DFT results

Formula  Symmetry  Method  Result  experiment
Zn2NF  I-42d  r2SCAN+rVV10  magnetic moment per atom 0.00 μB per atom  -
beta-SnS  Cmcm  rev-vdW-DF2  crystal density 5.19 g/cm^3; energy relative to the most stable decomposition products 14 meV per atom  SnS (orthorhombic, Pnma): density = 5.08 g/cm³
BiO(IO₃)  Pca2₁  r²SCAN  magnetic moment per atom 0.00 μB per atom  -
CsPd5SbS2  P4/mmm  GGA-PBEsol  crystal density 8.09 g/cm^3; N(E_F) 0.37 per eV per atom  -
LuPd₂Zn₃  P6/mmm  GGA-PBE  heat of formation -0.60 eV/atom  -
ScSbCl₆  R3  r2SCAN+rVV10  crystal density 2.87 g/cm^3; energy relative to the most stable decomposition products 39 meV per atom; cohesive energy E_c 3.63 eV/atom  -
OsIrAl₂  Fm3̄m  r²SCAN  heat of formation -0.79 eV/atom  -
ZrCl₂F  Cmcm  r2SCAN+D4  calculated bandgap 0.00 eV  -